Simulation summary

## In6N3S2O (space group C2/m)
SevenNet-l3i5 (machine-learned potential) results
remark: doubtful: the cell is unstable against strain in DFT
B_0: 92 GPa